Simulation summary

According to VASP (PBEsol, Makov-Payne), three-coordinated O vacancy next to the La dopant in HfO2 (Δμ(O) = −2 eV) (remark: Fermi level 2 eV below the conduction edge) has a ΔE_form of 3.05 eV.